Task: estimate the HSEsol+SOC result for CaCu4In2Sn in R-3m.
Answer: DOS within ~0.2 eV of EF 0.333 states/eV per atom

Task: estimate the rMS-RPBEl result for AuPtF4 in No. 12.
Answer: DOS within ~0.2 eV of EF 1.205 states/eV per atom

Task: estimate the r²SCAN result for Bi2Hg4LiCs in No. 156.
Answer: DOS within ~0.2 eV of EF 0.236 states/eV per atom

Task: estimate the DFT-LDA result for Ni2Ru3Mo5 in No. 8 (pressurized to 2.5 GPa).
Answer: DOS within ~0.2 eV of EF 0.952 states/eV per atom

Q: What does HSE give for GaB3N3P in No. 38?
A: The DOS within ~0.2 eV of EF is 0.214 states/eV per atom.

Q: What does GGA-PBEsol give for ZnGeSe3 in No. 148 (remark: doubtful: it relaxed to a cell whose proportions differ from the given one's by over 8%)?
A: The DOS within ~0.2 eV of EF is 0.144 states/eV per atom.

Task: estimate the GGA-PBEsol result for Sc4PtNi2Ge in R-3m.
Answer: DOS within ~0.2 eV of EF 0.694 states/eV per atom, G_VRH 41.93 GPa, Young's modulus (Voigt–Reuss–Hill average) 112.8 GPa, elastic constant C11 183.1 GPa, elastic constant C12 97.50 GPa and elastic constant C13 83.02 GPa

Q: What does GGA-PBEsol give for La2VAlO6 in P4/mmm?
A: The DOS within ~0.2 eV of EF is 0.203 states/eV per atom, the degree of spin polarisation around EF is 99.90 %, the G_VRH is 111.3 GPa, the Young's modulus (Voigt–Reuss–Hill average) is 282.9 GPa, the elastic constant C11 is 346.9 GPa and the elastic constant C12 is 132.7 GPa.

Task: estimate the LAK result for PdHfSb in No. 189 ((0001) plane strained biaxially by +1%, remaining dimensions unchanged).
Answer: DOS within ~0.2 eV of EF 0.739 states/eV per atom

Q: What does GGA-PBEsol give for Hf5TaAg2 in P-4m2 (-1.2% uniaxial strain along [001])?
A: The DOS within ~0.2 eV of EF is 0.929 states/eV per atom, the strain-induced change in total energy is 2.216 meV/atom and the applied uniaxial stress (σ > 0 for tension) is -3.044 GPa.

Task: estimate the r²SCAN result for CuPt5 in No. 189 (shear strain of +3.6% between the [0001] and [1-100] directions).
Answer: DOS within ~0.2 eV of EF 1.556 states/eV per atom, strain-induced change in total energy 2.212 meV/atom and shear stress τ 1.310 GPa

Q: What does GGA-PBEsol give for Cd3MgS3Se in No. 47 (ε_biax = +1.5% in the (100) plane)?
A: The DOS within ~0.2 eV of EF is 0.067 states/eV per atom, the strain-induced change in total energy is 3.455 meV/atom and the ⟨σ∥⟩ (tension positive) is 1.988 GPa.

Task: estimate the r²SCAN result for Ti2Ni3 in Cmcm (+2% uniaxial strain along [100]).
Answer: DOS within ~0.2 eV of EF 0.686 states/eV per atom, strain-induced change in total energy 3.060 meV/atom and applied uniaxial stress (σ > 0 for tension) 4.076 GPa

Q: What does GGA-PBEsol give for AuCuFe2O4 in P-6m2 (-2.4% biaxial strain in the (0001) plane) (remark: doubtful: it relaxed to a cell whose proportions differ from the given one's by over 8%)?
A: The DOS within ~0.2 eV of EF is 0.788 states/eV per atom, the degree of spin polarisation around EF is -79.20 %, the max. atomic spin moment ms is 1.096 μ_B, the strain-induced change in total energy is 9.901 meV/atom and the ⟨σ∥⟩ (tension positive) is -6.378 GPa.

Task: estimate the r2SCAN+rVV10 result for ZrVSe4 in P2/m.
Answer: DOS within ~0.2 eV of EF 0.357 states/eV per atom, degree of spin polarisation around EF 65.12 % and max. atomic spin moment ms 1.465 μ_B

Q: What does SCAN give for Cu2IrAl3 in P4/mmm?
A: The DOS within ~0.2 eV of EF is 0.295 states/eV per atom.

Q: What does r2SCAN+rVV10 give for MnP-type MoAs (under uniaxial strain of +1.5% in the [010] direction)?
A: The DOS within ~0.2 eV of EF is 0.523 states/eV per atom, the strain-induced change in total energy is 2.192 meV/atom and the applied uniaxial stress (σ > 0 for tension) is 2.691 GPa.

Task: estimate the BLYP result for Zn2RuTi3 in No. 123 (under uniaxial strain of +3% in the [001] direction).
Answer: DOS within ~0.2 eV of EF 0.530 states/eV per atom

Task: estimate the r2SCAN+rVV10 result for AlMn3B4 in No. 47 ((001) plane strained biaxially by +2%, remaining dimensions unchanged).
Answer: DOS within ~0.2 eV of EF 0.493 states/eV per atom, degree of spin polarisation around EF -46.20 % and max. atomic spin moment ms 2.698 μ_B

Task: estimate the HSE result for Bi2PdBa in No. 63 (in the unit cell of BaPdSb2).
Answer: DOS within ~0.2 eV of EF 0.262 states/eV per atom

Task: estimate the r²SCAN result for Mn4MoTi in No. 216 (ε_biax = -1.6% in the (001) plane) (remark: doubtful: the average over energy may be far from the value at the Fermi level itself, and can even change the other way).
Answer: DOS within ~0.2 eV of EF 1.406 states/eV per atom

Q: What does vdW-DF3-opt1 give for Ni2KSe2 in No. 139 (in the unit cell of KNi2S2)?
A: The DOS within ~0.2 eV of EF is 1.024 states/eV per atom.

Task: estimate the r2SCAN+SOC result for rock-salt GaP.
Answer: DOS within ~0.2 eV of EF 0.510 states/eV per atom and average band velocity magnitude at EF 8.109 10⁵ m/s

Task: estimate the GGA-PBEsol result for Cu3Zr5 in No. 123 (ε_biax = +1.5% in the (001) plane).
Answer: DOS within ~0.2 eV of EF 0.861 states/eV per atom, strain-induced change in total energy 3.191 meV/atom and ⟨σ∥⟩ (tension positive) 1.755 GPa